Computed values

At the MACE-MPA-0 (machine-learned potential) level, a neutral B interstitial defect in beryllium (P6_3/mmc) (72-atom cell, from the pure elements) shows a defect formation energy of 2.73 eV.
According to DFT-PBE, a neutral vacant Si site in GeSiO4 (P2_1) (24-atom cell, from the pure elements) (remark: doubtful: it includes the strain energy of another functional's geometry) has a defect formation energy of 14.65 eV.
At the DFT-PBE level, a neutral vacant B site in Al3BP4 (Cm) (32-atom cell, from the pure elements) (remark: doubtful: the cell, or its vacuum, may be too small for this result) shows a defect formation energy of 1.49 eV.
At the DFT (r2SCAN) level, neutral antisite Ti on the Zr sublattice (site 1 of 2) in TiZr2HfO8 (Cmm2) (24-atom cell, from the pure elements) (remark: doubtful: it includes the strain energy of another functional's geometry) shows a defect formation energy of 1.67 eV.
According to MACE-MPA-0 (machine-learned potential), a neutral Li interstitial defect in barium titanate (Pm) (30-atom cell, from the pure elements) has a defect formation energy of 0.20 eV.
According to AM05, a neutral vacant Si site in PbGeCSi (R3m) (28-atom cell, from the pure elements) (remark: doubtful: it includes the strain energy of another functional's geometry) has a defect formation energy of 1.16 eV.
According to SevenNet-l3i5 (machine-learned potential), neutral antisite N on the Cl sublattice in H12CrN4Cl2I (C2/m) (40-atom cell, from the pure elements) (remark: doubtful: it relaxed to a cell whose proportions differ from the given one's by over 8%) has a defect formation energy of 3.85 eV.
At the DFT (LDA) level, a neutral P interstitial in AlGa2N2P (Cm) (24-atom cell, from the pure elements) (remark: doubtful: it includes the strain energy of another functional's geometry) shows a defect formation energy of 3.17 eV.
According to DFT-PBEsol, a neutral S vacancy in a sheet of TaS2 (36-atom cell, Ta-rich) (remark: doubtful) has a defect formation energy of 0.66 eV.
According to DFT (r2SCAN), neutral antisite Si on the C sublattice in Si4GeC3 (P-43m) (32-atom cell, from the pure elements) has a defect formation energy of 0.89 eV.
According to MS2, a neutral H interstitial defect in Ga2CaP2 (P6_3/mmc) (30-atom cell, from the pure elements) (remark: doubtful: it includes the strain energy of another functional's geometry) has a defect formation energy of 1.65 eV.
According to PET-OMat-S (machine-learned potential), a neutral vacant C site (site 2 of 2) in 4H-silicon carbide (32-atom cell, C-rich) has a defect formation energy of 3.54 eV.
According to DFT-PBEsol, neutral antisite Pt on the Cu sublattice in Cu2Pt (I4/mmm) (27-atom cell, Pt-rich) has a defect formation energy of -0.10 eV.
At the PET-OMat-S (machine-learned potential) level, a neutral vacant Cd site in ZnCdO2 (R3m) (28-atom cell, from the pure elements) shows a defect formation energy of 4.57 eV.
At the DFT-PBEsol level, a neutral vacant P site (site 3 of 6) in Al2GaIn3P6 (P3m1) (36-atom cell, from the pure elements) (remark: doubtful) shows a defect formation energy of 2.21 eV.
At the rev-vdW-DF2 level, neutral antisite Te on the Ga sublattice in Ge2SbGaTe5 (P3m1) (36-atom cell, from the pure elements) shows a defect formation energy of 0.58 eV.